{"compound": "Sr4AgPSe2", "space_group": "Cmmm", "method": "r²SCAN", "net magnetization [μ_B/atom]": 0.00}
{"compound": "CuAl2-type TiN2", "method": "PBE", "net magnetization [μ_B/atom]": 0.00}
{"compound": "Fe1 K2 Na1 O2", "space_group": "P42/mnm", "method": "r²SCAN", "net magnetization [μ_B/atom]": 0.00}
{"compound": "As1 Fe1 N1 Th1", "space_group": "P4/nmm", "method": "r²SCAN", "net magnetization [μ_B/atom]": 0.00}
{"compound": "Cd4 K1 P3", "space_group": "R-3m", "method": "r²SCAN", "net magnetization [μ_B/atom]": 0.00}
{"compound": "Ca1 Ge1 Lu1 Pd6", "space_group": "R3m", "method": "PBEsol", "net magnetization [μ_B/atom]": 0.00}
{"compound": "Hf1 La1 O6 Sb1", "space_group": "P312", "method": "HSE06", "net magnetization [μ_B/atom]": 0.00}
{"compound": "La3DyFe4O12", "space_group": "Pm", "method": "r²SCAN+U", "remark": "4f moments left out", "net magnetization [μ_B/atom]": 0.00}
{"compound": "FeSi(PO4)2", "space_group": "C2/m", "method": "r²SCAN+U", "net magnetization [μ_B/atom]": 0.00}
{"compound": "Al1 O4 Ru1", "space_group": "Pnc2", "method": "r²SCAN", "net magnetization [μ_B/atom]": 0.00}
{"compound": "RbGeCl3", "space_group": "R3c", "method": "r²SCAN+rVV10", "net magnetization [μ_B/atom]": 0.00}
{"compound": "Nb1 Pt1 Sn1", "space_group": "F-43m", "method": "PBE", "net magnetization [μ_B/atom]": 0.30}